{"compound": "tetragonal ordered Hf0.5Zr0.5O2", "space_group": "No. 115", "system": "(001) biaxial strain, ε = +2.4%", "method": "PBEsol", "calculated minimum direct band gap [eV]": 3.797}
{"compound": "rhombohedral ordered SnS1.75Se0.25", "space_group": "No. 160", "method": "LAK", "calculated minimum direct band gap [eV]": 1.515}
{"compound": "cubic K2NaAlF6", "space_group": "No. 225", "method": "r2SCAN", "calculated minimum direct band gap [eV]": 8.243}
{"compound": "monoclinic ordered GeS0.25Te0.75", "space_group": "No. 6", "method": "HSE06", "remark": "doubtful", "calculated minimum direct band gap [eV]": 0.418}
{"compound": "monoclinic YSc4In3N8", "space_group": "No. 6", "method": "PBEsol", "calculated minimum direct band gap [eV]": 1.130}
{"compound": "trigonal Mg6SeTe5", "space_group": "No. 156", "system": "+3.6% shear, axes [1-100] and [0001]", "method": "LAK", "calculated minimum direct band gap [eV]": 2.784}
{"compound": "monoclinic K2Bi4S7", "space_group": "No. 15", "method": "PBEsol", "calculated minimum direct band gap [eV]": 1.319}
{"compound": "InGa5P6", "space_group": "Cm", "method": "r2SCAN", "calculated minimum direct band gap [eV]": 1.452}
{"compound": "tetragonal Sr2TiSnO6", "space_group": "No. 87", "method": "PBE", "calculated minimum direct band gap [eV]": 3.036}
{"compound": "rhombohedral YScIn2N4", "space_group": "No. 166", "method": "r2SCAN", "calculated minimum direct band gap [eV]": 1.812}
{"compound": "ordered SnS0.5Se1.5", "system": "two-dimensional structure", "method": "PBEsol", "calculated minimum direct band gap [eV]": 0.868}
{"compound": "rhombohedral Li2TaNbO6", "space_group": "No. 148", "system": "(0001) biaxial strain, ε = +1.5%", "method": "PBEsol", "calculated minimum direct band gap [eV]": 2.814}
{"compound": "rock-salt BaTe", "space_group": "Fm-3m", "method": "rSCAN", "calculated minimum direct band gap [eV]": 2.296}
{"compound": "HfNBr", "system": "two-dimensional structure", "method": "PBEsol", "calculated minimum direct band gap [eV]": 2.033}
{"compound": "zinc-blende ZnTe", "system": "(110)-plane biaxial strain: -3%, cell clamped out of plane", "method": "PBE0@PBE", "calculated minimum direct band gap [eV]": 2.834, "expt.": "unstrained ZnTe (F-43m): band gap 2.3 eV (bulk)"}
{"compound": "trigonal PbTi2SiO8", "space_group": "No. 156", "system": "2 GPa", "method": "PBEsol0", "calculated minimum direct band gap [eV]": 4.212}